{"compound": "hexagonal Ba4Mo2TcO12", "space_group": "P6_3mc", "method": "r2SCAN+U", "calculated least direct gap [eV]": 1.20}
{"compound": "thiospinel CuV2S4", "system": "double counting: fixed, kelvin: 600", "method": "r2SCAN+DMFT at 600 K with a fixed double counting", "magnetic ions' share of the states at the poorer edge of the gap by DMFT, taken as 0 if there is no gap or a wide band sets it [%]": 0.00}